{"compound": "wurtzite AlN", "system": "complex formed by lithium on the aluminum site and germanium on the aluminum site (Li_Al–Ge_Al), charge 0, spin 1/2, about Cs symmetry, nucleus: Al with 4 N at 1.87 to 1.90 Å, 1.89 Å from the atom with the most spin", "method": "DD-PBE0 on HSE06 geometries", "remark": "the isotropic part lacks core polarization", "isotropic hyperfine parameter a for ²⁷Al [MHz]": -27.2, "²⁷Al dipolar hyperfine coupling b (A∥ = a_iso + 2b) [MHz]": 1.10}
{"compound": "θ-Al₂O₃", "system": "complex formed by hafnium on the aluminum site and gallium on the aluminum site (Hf_Al–Ga_Al), charge 0, spin 1/2, on the Al site with 4 O at a mean 1.77 Å and the Al site with 6 O at a mean 1.93 Å, about C1 symmetry, nucleus: Al with 6 O at 1.83 to 2.00 Å, 3.06 Å from the atom with the most spin", "method": "DD-PBE0 on HSE06 geometries", "remark": "this charge is never the stable one; the isotropic part lacks core polarization", "isotropic hyperfine parameter a for ²⁷Al [MHz]": 46.4, "²⁷Al dipolar hyperfine coupling b (A∥ = a_iso + 2b) [MHz]": 1.53}